r2SCAN+rVV10 predicts that Si(100) on top of Si3Ge(110) [diamond structure (100)], coincidence cell 2 has an interfacial work of separation of 3.21 J/m², a shortest cross-interface distance d_min of 2.36 angstrom and an interface dipole barrier of -0.30 eV. r²SCAN predicts that a TiIr/InGaP2(001) stack has an areal energy density of the interface of 0.38 J/m². r2SCAN with HSE06 band edges gives a LaPt5/Si(100) stack (remark: this method failed its lab check) an electron injection barrier of 0.65 eV and a hole injection barrier of 0.47 eV. r2SCAN+rVV10 predicts that Pt3Sn(111)/Nb2O5(100) has an interlayer distance at the interface of 2.13 angstrom. r2SCAN+rVV10 gives hexagonal CdSe(10-10) on top of SnS2(0001) an interfacial work of separation of 0.20 J/m², a shortest film–substrate distance of 3.29 angstrom and a potential step due to the interface dipole of 0.03 eV. r2SCAN+rVV10 gives P42/mnm MgF2(110) on Fm-3m Au(100) (remark: this method missed its lab check) a static dielectric constant ε⊥ of the film perpendicular to its plane of 5.39. r2SCAN with HSE06 band edges gives a TiZn2/GaP(100) stack (remark: this method failed its lab check) an electron injection barrier of 1.16 eV and a hole injection barrier of 1.07 eV. r2SCAN with HSE06 band edges predicts that W3Cd in contact with SiO2 (remark: a learned potential made the glass; doubtful) has a hole injection barrier of 5.334 eV.